1. InGaO₃(0001) [P6₃/mmc]/LaInO₃(110) [Pnma] interface: r2SCAN+rVV10 with HSE06 band edges valence band lineup (film measured from the substrate) -1.23 eV, conduction band lineup (film measured from the substrate) -2.28 eV
2. interface between crystalline Al₃Tc and a-Al₂O₃, with 7 O/nm² at the interface: r2SCAN with HSE06 band edges (remark: a learned potential made the glass; doubtful) ΦBp 4.685 eV
3. Bi(0001)/Ta₂O₅(110) (B-type pentoxide type) interface: r2SCAN+rVV10 equilibrium interfacial distance d0 2.31 Å
4. Fd-3m LaMg2(111) on R-3m Ca2Pt3O8(0001): r2SCAN+rVV10 minimum interfacial distance 1.98 Å
5. ZnS(110) covered by NiGa: r2SCAN with HSE06 band edges (remark: this method failed a lab check: a barrier's change between two contacts on one III–V crystal; this method failed a lab check: a barrier's change between two nitrides or other such compounds on Si or Ge) ΦBn 1.40 eV, ΦBp 1.96 eV
6. AlF₃(011̄2) [R3̄c] covered by InSb(110) [F4̄3m]: r2SCAN+rVV10 work of interfacial separation 0.41 J m⁻², minimum interfacial distance 2.25 Å, interfacial dipole -1.21 eV
7. RbLaO₂(101̄4) [R3̄m] covered by As₂Te₃(001) [C2/m]: r2SCAN+rVV10 work of interfacial separation 0.51 J m⁻², minimum interfacial distance 1.78 Å, interfacial dipole 1.77 eV
8. ZrO₂(110) [Pca2₁] covered by HfO₂(110) [Fm3̄m]: r2SCAN+rVV10 work of interfacial separation 3.97 J m⁻², minimum interfacial distance 2.11 Å, interfacial dipole -0.04 eV
9. CdZnTe₂(001) covered by Pd: DFT (r2SCAN) interfacial energy per unit area (γ_int) 0.04 J m⁻²
10. interface between largely disordered Ru₃Lu and a-HfO₂: DFT (r2SCAN) (remark: a learned potential made the glass) Φm of the separated electrode 3.430 eV, unrelaxed work of adhesion 4.184 J m⁻²
11. a-MgSiO₃/4H-SiC interface: DFT (r2SCAN) (remark: a learned potential made the glass) dielectric layer mass density 2.592 g/cm3, optical dielectric constant of the insulator 2.401
12. amorphous Hf0.7Ge0.3O1.45N0.36 on 4H-SiC: r2SCAN with hybrid band edges (remark: a learned potential made the glass; this method failed a lab check: barrier for electrons) conduction band lineup (insulator measured from the semiconductor) 0.414 eV
13. InN(112̄0) [P6₃mc] with an YPd₃(110) [Pm3̄m] overlayer: r2SCAN+rVV10 with HSE06 band edges (remark: this method failed a lab check: a barrier's change between two metals on one substrate) ΦBn -0.50 eV, ΦBp 1.18 eV
14. interface between Cd₃Zn and a-Al₂O₃: DFT (r2SCAN) (remark: a learned potential made the glass) Φm of the separated electrode 3.843 eV, unrelaxed work of adhesion 0.517 J m⁻²
15. monolayer PtSTe stacked on monolayer HfSSe: r2SCAN+rVV10 with HSE06 band edges (remark: this method failed a lab check: barrier for holes) valence band lineup (bottom layer measured from the top layer) -1.090 eV
16. SiGe(001) covered by ScNi₂Ga: DFT (r2SCAN) interfacial energy per unit area (γ_int) -0.07 J m⁻²
17. InN(112̄0) [P6₃mc] covered by InPS₄(100) [I4̄]: r2SCAN+rVV10 work of interfacial separation 0.60 J m⁻², minimum interfacial distance 1.69 Å, interfacial dipole 1.22 eV
18. a-Ho₀.₉Ti₀.₁O₁.₅₅/Ge interface: dielectric-dependent PBE0 (remark: a learned potential made the glass; this method failed its lab check; 4f levels left out) computed insulator bandgap Eg 5.757 eV
19. CaI₂(0001) [P3̄m1] covered by TiN(100) [Fm3̄m]: r2SCAN+rVV10 (remark: this method failed a lab check: work of separation) work of interfacial separation 0.30 J m⁻²
20. GeAsSe(001) [Pnna] covered by CoPt(001) [P4/mmm]: r2SCAN+rVV10 (remark: this method failed a lab check: work of separation) work of interfacial separation 2.14 J m⁻²
21. P6/mmm ZrB2(0001) on R-3 NaBiO3(0001): r2SCAN+rVV10 with HSE06 band edges (remark: this method failed a lab check: a barrier's change between two metals on one substrate) ΦBn -0.75 eV, ΦBp 3.39 eV
22. Ni(001)/LaAlO₃(112̄0) (rhombohedral perovskite type) interface: r2SCAN+rVV10 equilibrium interfacial distance d0 1.61 Å
23. amorphous Ti0.5Zr0.5O1.45N0.36 on GaN: r2SCAN with hybrid band edges (remark: a learned potential made the glass; this method failed a lab check: barrier for electrons) conduction band lineup (insulator measured from the semiconductor) 0.768 eV
24. Pd3P on AlN(0001): DFT (r2SCAN) interfacial energy per unit area (γ_int) 1.75 J m⁻²
25. KNb0.75Sb0.25O3/LaScO3 on GdScO3(001): a dielectric-dependent hybrid+SOC valence band lineup (first layer measured from the second layer) -0.398 eV, computed band gap Eg of the first layer 3.253 eV, computed band gap Eg of the second layer 6.209 eV
26. ML SnO/Pt(110): r2SCAN+rVV10 (remark: the sheet didn't stay whole) rigid work of separation 3.010 J m⁻², monolayer–substrate separation 1.94 Å, contact work function 5.494 eV, ΔE_vac on adding the sheet -0.827 eV
27. Pd(100) [Fm3̄m] covered by SrHfO₃(010) [Pnma]: r2SCAN+rVV10 (remark: an idealized interface; this method failed its lab check) inverse areal capacitance of the interface with ions held fixed -2.2 m²/F, ΔEOT (frozen ions) -0.8 Å
28. ML α-In₂Se₃ (tetrahedral In down)/Au(100): r2SCAN+rVV10 with HSE06 band edges (remark: this method failed a lab check: a barrier's change between two contacts, against spectra) ΦBn 0.42 eV, ΦBp 1.117 eV
29. I41/amd HfSiO4(100) on P63/mmc InGaO3(0001): r2SCAN+rVV10 work of interfacial separation 1.15 J m⁻², minimum interfacial distance 2.12 Å, interfacial dipole 1.53 eV
30. SiSe₂(100) [Ibam] covered by Pd₃Te₂(021) [Cmcm]: r2SCAN+rVV10 minimum interfacial distance 2.55 Å
31. HfS₃(001) [P2₁/m] covered by TaP(103) [I4₁md]: r2SCAN+rVV10 minimum interfacial distance 2.63 Å, interfacial dipole 0.03 eV
32. ZnSe(111)A [F4̄3m] covered by PbTi₃O₇(001) [P2₁/m]: r2SCAN+rVV10 work of interfacial separation 0.79 J m⁻², minimum interfacial distance 2.02 Å, interfacial dipole 0.04 eV